First-principles data

GaN(0001) slab in which three of every four top gallium atoms carry OH and the fourth carries H2O, reaction O-H* + SiMe3(NMe2) → O-SiMe3* + HNMe2 (SiMe3(NMe2) = (dimethylamino)trimethylsilane), A = 1.05 nm², P = 10 Pa by transition-state theory on optB88-vdW//r²SCAN+rVV10 (remark: r2SCAN+rVV10 missed its lab check on sticking probabilities; the polar slab has an unscreened field; the saddle may be that of another motion; the slab has a lower form; with estimated vibrations) -> log10 of the rate constant of the reaction from the adsorbed state in s⁻¹ (250 °C) -5.0
electron-impact cracking of MoCl2(CO) gas to MoCl(CO)⁺ + Cl + 2e⁻ by ωB97M-V//ωB97X-D3(BJ) (remark: not checked against measurements; a ground state's spin is unsure) -> thermochemical threshold energy at 0 K 11.52 eV
a-InGaZnO4 (cooling rate 3 K/ps), H atom (of a hydroxyl; nearest O at 0.971 and 2.08 Å; its O has Ga at 1.92 Å (which has 5 O), In at 2.18 Å (5 O)) at interstitial H (charge -1; as a hydroxyl; nearest metals Ga at 2.4 Å, In at 2.7 Å, Ga at 2.7 Å, In at 2.9 Å and Ga at 3.2 Å) by LAK on r²SCAN geometries (remark: such values missed their lab check, which had only other elements; a learned potential made the glass; it may ionize in a larger cell; metals trap two of the electrons, and in HSE06 such forms are almost never as stable as charge +1) -> quadrupole coupling C_Q of ²H 0.276 MHz, field-gradient asymmetry η 0.09
4-layer WS2 with AbA BcB CaC AbA stacking, stacking read from the bottom up, capitals denote anions, perpendicular displacement field D/ε0, positive from bottom to top, ions clamped by r²SCAN+rVV10 (remark: not checked against measurements) -> out-of-plane electronic polarizability per area over ε0 (slope of the potential step against the field) 20.41 Å
clean Ge(001)-(2×1), reaction In (second layer) + Ge (top layer) → In (top layer) + Ge (second layer) (direct exchange between the top two layers; the two bonded atoms swap places directly, with no adatom or vacancy to help), slab model with a 2.56 nm² lateral cell by transition-state theory on r²SCAN+rVV10 (remark: not checked against measurements) -> log10 of the rate constant of crossing the barrier in s⁻¹ (from an intermediate, 300 °C) 5.7, log10 of the rate constant of crossing the barrier in s⁻¹ (from an intermediate, 400 °C) 6.8, log10 of the rate constant of crossing the barrier in s⁻¹ (from an intermediate, 500 °C) 7.6
amorphous HfO2 with 6.7 OH per nm², reaction O-H* + HfI4 → O-HfI3* + HI at a full inhibitor layer of acetylacetone (enol) (bound by Hacac + OH* → C5H7O2* + H2O; 3.3 per nm²), 1.19 nm² cell, gas at 10 Pa by transition-state theory on optB88-vdW//r²SCAN+rVV10 (remark: not checked against measurements; a surface atom is drawn up, over an unknown barrier; one patch of a glass that a learned potential made; with estimated vibrations) -> Arrhenius activation energy of desorption of the gaseous product (250 °C) 0.44 eV, log10 of the rate constant of desorption of the gaseous product in s⁻¹ (250 °C) 11.3
wurtzite zinc oxide (P63mc), point defect Er_Zn, q = +1, defect density 1×10²⁰ cm⁻³, without phonon-carrier scattering by r²SCAN + T-matrix and Boltzmann transport (remark: this method missed its lab check on dopants that give free carriers; the defect's scattering is probably a little low) -> lattice thermal conductivity at 300 K (perpendicular to c) 26.2 W/(m K), lattice thermal conductivity at 300 K (along c) 27.2 W/(m K)
gaseous Ru(chd)(CO)2⁻, doublet, anion of: dicarbonyl(1,3-cyclohexadiene)ruthenium by ωB97X-D3(BJ) -> zero-point energy 3.830 eV
an O vacancy in amorphous In-Ga oxide (In:Ga = 1:2), mean over samples, Fermi level at the conduction band minimum, against ½O2 by DD-PBE0 (remark: a learned potential made the glass; not checked against measurements) -> lowest formation energy plus long-range migration barrier (charge +2) 4.80 eV
SiO2/Si(001) (model 2), Si atom (bonded to 2 O at 1.58 to 1.59 Å, 1 H at 1.67 Å and 1 Si at 2.34 Å; bonded to the added H; 1.1 Å into the Si from the interface) at a regular Si-Si bond with added H (charge +1; 1.9 Å into the Si from the interface) in a stack by PBEsol ΔSCF on HSE06 geometries (remark: atoms' shifts narrowly missed their lab check; one small model of the interface; the frozen core made Si's shifts 12% too large in test molecules) -> core-level Si 2p binding-energy shift (relative to the mean line inside the Si without the defect) 2.43 eV, initial-state part of the Si 2p shift (relative to the mean line inside the Si without the defect) 1.92 eV, final-state (screening) part of the Si 2p shift (relative to the mean line inside the Si without the defect) 0.51 eV
AlSb (F-43m), Sb vacancy at the intrinsic stacking fault on (111), charge +1, relative to its site in the bulk on the polar fault's lower-energy side by r²SCAN (VASP) (remark: not checked against measurements; the reference site may not be converged; a lower structure may be missing; uncertain by about 0.005 eV from the potential step across the fault) -> site energy (0.5 Å from the fault's middle towards the anion face, in hexagonal stacking) -0.068 eV, site energy (3.1 Å from the fault's middle towards the cation face, in hexagonal stacking) -0.092 eV, site energy (4.0 Å from the fault's middle towards the anion face, in cubic stacking) -0.039 eV, site energy (11.2 Å from the fault's middle towards the anion face, in cubic stacking) -0.066 eV
amorphous 1:1:2 indium-gallium-zinc oxide, O atom (bonded to 2 Ga and 1 Zn; 3.72 Å from the defect) at an O vacancy (charge 0; the missing O was bonded to 1 In, 1 Ga and 2 Zn; nearest metals Zn at 1.8 Å, Ga at 2.1 Å, In at 2.5 Å, Zn at 2.6 Å and Zn at 2.9 Å) by LAK on r²SCAN geometries (remark: such values missed their lab check; a learned potential made the glass) -> quadrupole coupling C_Q of ¹⁷O 4.09 MHz